DFT results

PtSnO4 [P2/m] by DFT-r2SCAN -> mass density 9.10 g/cm³, ΔE vs. competing phases 27 meV per atom, cohesive energy 4.60 eV per atom
Mg2CdTe3 [Cc, #9] by r²SCAN+rVV10 -> mass density 4.45 g/cm³, ΔE vs. competing phases 2 meV per atom, cohesive energy 2.92 eV per atom
ZnZrN2 [Pna21] by DFT-r2SCAN -> mass density 5.66 g/cm³, ΔE vs. competing phases 59 meV per atom, cohesive energy 5.25 eV per atom
Y2Pt3Ga5 [Cmc2_1, #36] by DFT-r2SCAN -> mass density 10.29 g/cm³, ΔE vs. competing phases 3 meV per atom, cohesive energy 4.92 eV per atom, D(EF) 0.40 per eV per atom
KCu(CO3)F [Pmc2_1, #26] by DFT-r2SCAN -> mass density 3.35 g/cm³, ΔE vs. competing phases -17 meV per atom, cohesive energy 4.82 eV per atom
monoclinic Nb6C5 [C2/m, #12] by DFT-r2SCAN -> mass density 7.63 g/cm³, ΔE vs. competing phases -65 meV per atom, cohesive energy 7.67 eV per atom, D(EF) 0.36 per eV per atom
Cu3TaTeSe2S [Cm] by r²SCAN+rVV10 -> mass density 6.36 g/cm³, ΔE vs. competing phases 13 meV per atom, cohesive energy 4.50 eV per atom
Ba5Dy8Zn4O21 [I4/m, #87] by PBE0 -> mass density 7.97 g/cm³, ΔE vs. competing phases 0 meV per atom
8H-SiC [P63mc] by DFT-r2SCAN -> mass density 3.22 g/cm³, ΔE vs. competing phases -300 meV per atom, cohesive energy 6.44 eV per atom; vs measured: SiC (4-layer polytype, P63mc): density = 3.2 g/cm³ (ceramic, sintered, mixed 4H/6H, powder with 1.69 wt% O); SiC (phase not stated): cohesive energy = 1230 kJ/mol
Cu3Se2S [Cmcm] by DFT-r2SCAN -> mass density 5.71 g/cm³, ΔE vs. competing phases -6 meV per atom, cohesive energy 3.52 eV per atom, D(EF) 0.32 per eV per atom
Ca3Nb2O8 [R-3m, #166] by DFT-r2SCAN -> mass density 3.85 g/cm³, ΔE vs. competing phases 119 meV per atom, cohesive energy 6.32 eV per atom; vs measured: Ca3Nb2O8 (phase not stated): density = 4.23 g/cm³
YSiH [Cmcm, #63] by DFT-r2SCAN -> mass density 4.34 g/cm³, ΔE vs. competing phases -41 meV per atom, cohesive energy 4.49 eV per atom, D(EF) 0.13 per eV per atom
ZnBeO2 [Pna2_1, #33] by DFT-r2SCAN -> mass density 4.89 g/cm³, ΔE vs. competing phases 27 meV per atom, cohesive energy 4.99 eV per atom
Sc6MgRu5 [Immm, #71] by DFT-r2SCAN -> mass density 6.49 g/cm³, ΔE vs. competing phases 11 meV per atom, cohesive energy 5.30 eV per atom, D(EF) 0.57 per eV per atom
K2Ti4O9 [C2/m, #12] by DFT-r2SCAN -> mass density 3.44 g/cm³, ΔE vs. competing phases 0 meV per atom, cohesive energy 6.18 eV per atom
Zr2Pd3P3 [Pnma] by DFT-r2SCAN -> mass density 7.56 g/cm³, ΔE vs. competing phases 42 meV per atom, cohesive energy 5.22 eV per atom, D(EF) 0.43 per eV per atom
GeAs3Se6 [R3, #146] by rev-vdW-DF2 -> mass density 4.76 g/cm³, ΔE vs. competing phases 94 meV per atom, D(EF) 0.41 per eV per atom
Cs3Nd(PO4)2 [P2_1/m, #11] by DFT-r2SCAN -> mass density 5.08 g/cm³, ΔE vs. competing phases -18 meV per atom
cubic Ag2O [Pn-3m, #224] by DFT-r2SCAN -> mass density 7.15 g/cm³, ΔE vs. competing phases -10 meV per atom, cohesive energy 3.01 eV per atom; vs measured: density = 7200 kg/m³, cohesive energy = 849.32 kJ/mol (298 K)
NpCo2Ge2 [I4/mmm, #139] by DFT-r2SCAN -> mass density 10.22 g/cm³, ΔE vs. competing phases -45 meV per atom, cohesive energy 4.76 eV per atom, D(EF) 0.51 per eV per atom
Y3InO6 [R-3, #148] by DFT-r2SCAN -> mass density 5.48 g/cm³, ΔE vs. competing phases 9 meV per atom, cohesive energy 6.54 eV per atom
Li2Ti3O6 [Fddd, #70] by DFT-PBEsol -> mass density 4.18 g/cm³, ΔE vs. competing phases 26 meV per atom, D(EF) 0.42 per eV per atom
spinel Ni2CoS4 by DFT-r2SCAN -> mass density 4.71 g/cm³, ΔE vs. competing phases 38 meV per atom, cohesive energy 4.18 eV per atom, D(EF) 0.39 per eV per atom
ZnIn4P4S [R3m] by DFT-r2SCAN -> mass density 4.58 g/cm³, ΔE vs. competing phases 37 meV per atom, cohesive energy 3.22 eV per atom
InZr2Te4 [C2/m, #12] by DFT-r2SCAN -> mass density 5.63 g/cm³, ΔE vs. competing phases 34 meV per atom, cohesive energy 4.15 eV per atom, D(EF) 0.39 per eV per atom
Ba3Se2S [P-3m1, #164] by r²SCAN+rVV10 -> mass density 4.77 g/cm³, ΔE vs. competing phases 4 meV per atom, cohesive energy 4.94 eV per atom
Mg3ZnO4 [I4/mmm, #139] by r²SCAN+rVV10 -> mass density 4.51 g/cm³, ΔE vs. competing phases 16 meV per atom, cohesive energy 4.99 eV per atom
Bi2TeSe5 [Cmcm, #63] by r²SCAN+D4 -> mass density 5.76 g/cm³, ΔE vs. competing phases 131 meV per atom, D(EF) 0.05 per eV per atom
Na3Ba2Si2 [Cmmm, #65] by DFT-r2SCAN -> mass density 2.62 g/cm³, ΔE vs. competing phases 28 meV per atom, cohesive energy 2.65 eV per atom, D(EF) 0.51 per eV per atom
Si2Te3 [P-31m, #162] by r²SCAN+D4 -> mass density 5.12 g/cm³, ΔE vs. competing phases 108 meV per atom, D(EF) 0.41 per eV per atom; vs measured: Si2Te3 (hexagonal, P-31c): density = 4.5 g/cm³
Ag2AlBSe4 [I-4, #82] by r²SCAN+rVV10 -> mass density 5.48 g/cm³, ΔE vs. competing phases 33 meV per atom, cohesive energy 3.80 eV per atom
rock-salt LaTe [Fm-3m, #225] by r²SCAN+rVV10 -> mass density 6.56 g/cm³, ΔE vs. competing phases -109 meV per atom, cohesive energy 5.21 eV per atom, D(EF) 0.69 per eV per atom; vs measured: density = 6.68 g/cm³ (cubic, theoretical density)